First-principles data

PBE run on CuO (101) surface (space group No. 131), 10.3 Å film finished: surface energy = 0.57 J/m2
PBEsol run on TaBaS3 (10-10) surface (space group No. 194), 5.9 Å film finished: surface energy = 0.31 J/m2
MACE-MPA-0 (machine-learned potential) run on Ti2CaSrO6 (100) surface (space group No. 121), 8.1 Å film finished: surface energy = 0.93 J/m2
PET-OMat-S (machine-learned potential) run on ordered NaCl0.6I0.4 (100) surface (space group No. 12), 12.3 Å film finished: surface energy = 0.22 J/m2
LDA run on CoRu3 (001) surface (space group No. 12), 4.6 Å film (remark: doubtful: it includes the strain energy of another functional's geometry) finished: surface energy = 3.50 J/m2
PBE+D3 run on LiAlO2 (space group P41212), (001) surface, 7.8 Å film (remark: doubtful: it includes the strain energy of another functional's geometry) finished: surface energy = 1.94 J/m2
r²SCAN run on NiFe2Ru (110) surface (space group No. 123), 8.4 Å film (remark: doubtful: it includes the strain energy of another functional's geometry) finished: surface energy = 2.21 J/m2
MACE-MPA-0 (machine-learned potential) run on alpha-Ta2C (space group P-3m1), (11-20) surface, 4.6 Å film finished: surface energy = 3.05 J/m2
PET-MAD-S 1.6 (machine-learned potential) run on Rh (space group Fm-3m), (311) surface, 9.1 Å film finished: surface energy = 2.61 J/m2
PW91 run on NiFeB2 (010) surface (space group No. 11), 9.0 Å film (remark: doubtful: it includes the strain energy of another functional's geometry) finished: surface energy = 2.83 J/m2
r²SCAN run on MoTi (100) surface (space group No. 65), 6.3 Å film (remark: doubtful: it includes the strain energy of another functional's geometry) finished: surface energy = 2.69 J/m2
PBE run on AlGaAs2 (space group Cm), (010) surface, 9.9 Å film (remark: doubtful: it includes the strain energy of another functional's geometry) finished: surface energy = 0.56 J/m2
r²SCAN run on TaVC2 (11-20) surface (space group No. 166), 6.2 Å film (remark: doubtful: it includes the strain energy of another functional's geometry) finished: surface energy = 3.36 J/m2
LDA run on IrSi (001) surface (space group No. 198), 7.1 Å film (remark: doubtful: it includes the strain energy of another functional's geometry) finished: surface energy = 1.92 J/m2
PBEsol run on BiInAuCo (010) surface (space group No. 31), 7.1 Å film finished: surface energy = 0.99 J/m2
r²SCAN run on Mo2W (010) surface (space group No. 12), 6.6 Å film (remark: doubtful: it includes the strain energy of another functional's geometry) finished: surface energy = 3.30 J/m2
revPBE run on L10 ZnPt (110) surface (space group No. 123), 18.3 Å film (remark: doubtful: it includes the strain energy of another functional's geometry) finished: surface energy = 1.47 J/m2
MACE-MPA-0 (machine-learned potential) run on orthorhombic tridymite (SiO2) (space group No. 20), (110) facet, 4.4 Å film finished: surface energy = 0.57 J/m2; vs experiment: SiO2 (amorphous): mean surface energy 0.26 J/m² (296 K, total surface energy, anhydrous, heat of solution)
r²SCAN run on ordered W0.5Mo0.5 (001) surface (space group No. 74), 8.9 Å film finished: surface energy = 3.28 J/m2
AM05 run on LiMgPdSn-type AlCoFeV (110) surface, 4.0 Å film (remark: doubtful: it includes the strain energy of another functional's geometry) finished: surface energy = 2.70 J/m2
SevenNet-l3i5 (machine-learned potential) run on Hf3CN2 (001) surface (space group No. 71), 4.8 Å film finished: surface energy = 2.20 J/m2
rev-vdW-DF2 run on Nb2TiZrN4 (010) surface (space group No. 12), 7.8 Å film (remark: doubtful: it includes the strain energy of another functional's geometry) finished: surface energy = 2.88 J/m2
PET-MAD-S 1.6 (machine-learned potential) run on ordered Ta0.5Nb0.5C (11-20) surface (space group No. 187), 6.0 Å film finished: surface energy = 2.84 J/m2
PBEsol run on IrWO4 (010) surface (space group No. 65), 10.0 Å film finished: surface energy = 1.09 J/m2